Within optB86b-vdW, arsenic-site sulfur in orthorhombic K2SiAs2 [#72] (1 out of 12) (remark: doubtful: it includes the strain energy of another functional's geometry) is found to have a substitution energy of -0.41 eV.
trigonal ordered Si0.5Ge0.25Sn0.25 [#164] was studied in HSE06 hybrid DFT, where its calculated widest gap near the Fermi level equals 0.492 eV and its calculated gap between filled and empty levels equals 0.492 eV.